Within MS1, In3Ga2B2P7 in #160 is found to have a hole effective mass mh* harmonically averaged over directions of 0.286 m0.

Ru2Rh4In5Ga in #107 (+1% uniaxial strain along [110]) was studied in r²SCAN, where its calculated band-gap energy equals 0.00 eV.

Rb2PdF3Cl in Amm2 was studied in HSE06, where its longest Rb bond length in the first coordination shell equals 2.990 Å.

Within LDA, Ti2PdNiZn2In2 in P-4m2 is found to have a volume per atom of 15.0 Å³ per atom.

Within EAM (force field), L12 Ni3Fe (-3% uniaxial strain along [110]) is found to have a ΔE vs. the undeformed cell of 6.849 meV atom⁻¹ and a uniaxial stress (+ tensile, − compressive) of -6.977 GPa.

GaY4N5 in #44 was studied in PET-OMat-S+D3(BJ) (machine-learned potential), where its volume per atom equals 16.6 Å³ per atom.

In3Se2S2 in C2/m (-4.5% biaxial strain in the (001) plane) was studied in r²SCAN, where its lowest ω_opt(Γ) (< 0 if imaginary) equals 62.41 cm⁻¹.

Within LDA, S in P3221 (+1.5% uniaxial strain along [0001], other dimensions held) (remark: doubtful: it relaxed to a cell whose proportions differ from the given one's by over 8%) is found to have a lowest ω_opt(Γ) (< 0 if imaginary) of 17.54 cm⁻¹.

Within r2SCAN+rVV10, NbRuIrCo in #47 is found to have a volume per atom of 13.6 Å³ per atom.

Within r²SCAN, Cu4As in #87 (+1.2% uniaxial strain along [110]) is found to have a cell length c of 3.684 Å, a mass density of 8.715 g/cm^3, an average nearest-neighbor distance of 2.548 Å, a smallest first-neighbour distance of arsenic of 2.553 Å, a longest As bond length in the first coordination shell of 2.653 Å and a mean lateral strain ε_lat of -0.453 %.

Within r2SCAN+D3(BJ), In4Se3S in #160 is found to have a heat of formation of -0.69 eV atom⁻¹.

Within GGA-PBEsol, RbSbTe2 in #160 is found to have a lowest ω_opt(Γ) (< 0 if imaginary) of 57.22 cm⁻¹.